Ta3SiN [No. 63]
functional: r²SCAN
atomic volume: 13.9 A^3/atom

ordered Ba2AsI0.5Br0.5 [No. 10]
functional: r2SCAN+rVV10
energy offset between the first and second valence bands: 0.01 eV

ordered SnTe0.8Se0.2 [No. 139]
functional: r2SCAN+rVV10
EFG Vzz (Se): 2.20 ×10²¹ V/m²
Se-site field-gradient asymmetry parameter: 0.00

intermetallic CaInBi [No. 62]
functional: r2SCAN+rVV10
unscreened plasma frequency: 2.72 eV
RMS Fermi velocity: 6.13 ×10⁵ m/s
resistivity–mean free path product (ρλ): 41.8 ×10⁻¹⁶ Ω m²
plasma frequency along the direction where it is lowest: 2.52 eV
maximum plasma energy ħω_p: 2.89 eV
product of bulk resistivity and mean free path (ρ0λ) along the optimal axis: 36.9 ×10⁻¹⁶ Ω m²

SnP4O12 [No. 15]
functional: r²SCAN
heat of formation: -2.15 eV per atom

barium digermanide [No. 164]
functional: r²SCAN
lightness (L*): 73
a*: 2
colour coordinate b*: -3
metric chroma C*ab: 4

intermetallic CoAuZn5 [No. 123]
functional: r²SCAN
worst-axis ρ0λ: 21.2 ×10⁻¹⁶ Ω m²

Pt7CuBi2Sb2 (platinum copper bismuth antimonide) [No. 139]
functional: r²SCAN
spectral extent of optical hyperbolicity: 0.00 eV
average interband ε₂ between 800 and 2500 nm: 53

Dy2C3O9 [No. 199]
functional: r²SCAN
energy offset between the first and second valence bands: 0.00 eV

ordered BaTe0.5Se0.5 [No. 59]
functional: r2SCAN+rVV10
energy offset between the first and second valence bands: 0.00 eV

AgNp2I8 (silver neptunium iodide) [No. 12]
functional: r2SCAN+rVV10
atomic volume: 37.3 A^3/atom

ScRuCu2 [P4/mmm]
functional: r²SCAN
C_abs/V of a small sphere in water (400–700 nm): 11 μm²/μm³
C_abs/V of a small sphere in water (700–1350 nm): 3.2 μm²/μm³

SnFr2PoS2 [No. 12]
functional: r2SCAN+rVV10
EFG Vzz (Sn): -14.7 ×10²¹ V/m²
Sn-site field-gradient asymmetry parameter: 0.83
EFG Vzz (Po): 160 ×10²¹ V/m²
Po-site field-gradient asymmetry parameter: 0.04

Cs3UPu2Se6 [C2/m]
functional: r2SCAN+rVV10
average QTAIM charge of Cs: 0.77 e
average QTAIM charge of U: 1.89 e
average QTAIM charge of Pu: 1.71 e
average QTAIM charge of Se: -1.27 e

Tl4Y3NpSe8 (thallium yttrium neptunium selenide) [No. 166]
functional: HSE
computed band gap: 1.82 eV

CaAcOsO6 (calcium actinium osmium oxide) [No. 149], 189Os Mössbauer resonance
functional: r²SCAN
Os IS (vs. 189Ir source): -1.82 mm/s

La2ScIr4As3 [P-4m2]
functional: r²SCAN
La 5d projected DOS at the Fermi level (states/eV per La atom): 0.60
La 4f projected DOS at the Fermi level (states/eV per La atom): 0.091
Sc 3d projected DOS at the Fermi level (states/eV per Sc atom): 0.63
Ir 5d projected DOS at the Fermi level (states/eV per Ir atom): 0.31
As 4s projected DOS at the Fermi level (states/eV per As atom): 0.025
As 4p projected DOS at the Fermi level (states/eV per As atom): 0.20

intermetallic Y2NiGa8 [No. 123]
functional: r²SCAN
C_abs/V of a small sphere in water (400–700 nm): 11 μm²/μm³
C_abs/V of a small sphere in water (700–1350 nm): 4.0 μm²/μm³

Rh3Se4 [C2/m]
functional: r²SCAN
average QTAIM charge of Rh: 0.30 e
average QTAIM charge of Se: -0.23 e

HfNi2Sn2 [P4/nmm]
functional: r²SCAN
calculated density: 9.84 g/cc

Bi5Nb3O15 (bismuth niobium oxide) [No. 30]
functional: r2SCAN + SOC
r2SCAN band gap with spin-orbit coupling: 1.81 eV

C32H16CuF12N8Sb2 [No. 2]
functional: r2SCAN+rVV10
fluorine 2p occupation number per atom: 5.6
F 2p-band center vs. EF (occupied states): -4.65 eV

K2LaCeS4 (potassium lanthanum cerium sulfide) [No. 10]
functional: r2SCAN+rVV10
heat of formation: -2.17 eV per atom

AmMg2H6 [P4/mmm]
functional: r²SCAN
heat of formation: -0.38 eV per atom

intermetallic ZrFe3Zn9 [No. 12]
functional: r²SCAN
Zr 4d projected DOS at the Fermi level (states/eV per Zr atom): 0.80
Fe 3d projected DOS at the Fermi level (states/eV per Fe atom): 0.82
Zn 3d projected DOS at the Fermi level (states/eV per Zn atom): 0.010

Rb2CaZnAs2 [Ibam]
functional: r2SCAN+rVV10 shifted to the HSE06 gap
na(589 nm): 3.23
refractive index at 589 nm for light polarized along b: 3.11
real part of the refractive index for E ∥ c at 589 nm: 3.27

Cs4PuBr6 (cesium plutonium bromide) [No. 64]
functional: r2SCAN+U
cesium 5p occupation number per atom: 6.0
Cs 5p-band center vs. VBM (occupied states): -10.74 eV
plutonium 6d occupation number per atom: 1.3
plutonium 5f occupation number per atom: 6.0
Pu 5f-band center vs. VBM (occupied states): -0.33 eV
bromine 4p occupation number per atom: 5.6

La2CoF8 (lanthanum cobalt fluoride) [No. 12]
functional: r2SCAN+U
pressure coefficient of the band gap dE_g/dP: -13.6 meV/GPa
computed derivative of the band gap with respect to ln V: 1.12 eV
computed derivative of the smallest direct gap with respect to ln V: 0.59 eV
logarithmic volume derivative of the magnetic moment: -0.01
K: 82.7 GPa

Bi2MgVO6 (bismuth magnesium vanadium oxide) [No. 14]
functional: r2SCAN+U
mh at 2° to the (100) plane normal: 1.3 m₀
hole effective mass along b: 2.1 m₀
m* of holes at 2° from the c-axis: 7.5 m₀

Ba6Co2ON6 [R-3]
functional: r²SCAN
absolute value of the nuclear quadrupole coupling constant of cobalt: 24.7 MHz
highest pure quadrupole resonance frequency of cobalt: 5.06 MHz
EFG Vzz (O): -0.22 ×10²¹ V/m²
O-site field-gradient asymmetry parameter: 0.72
absolute value of the nuclear quadrupole coupling constant of oxygen: 0.134 MHz
highest pure quadrupole resonance frequency of oxygen: 0.037 MHz

intermetallic La5Pd5Ag2 [No. 12]
functional: r²SCAN
C_abs/V of a small sphere in water (400–700 nm): 19 μm²/μm³
C_abs/V of a small sphere in water (700–1350 nm): 7.3 μm²/μm³

ZnAt2 [P42/nmc]
functional: r2SCAN shifted to the HSE06 gap + SOC
long-wavelength refractive index: 2.45
electronic contribution to the dielectric constant: 6.00
RI at 589 nm: 2.67
long-wavelength birefringence: 0.008
birefringence at 589 nm: 0.004
lowest photon energy with direct absorption coefficient α_dir ≥ 1 μm⁻¹: 1.45 eV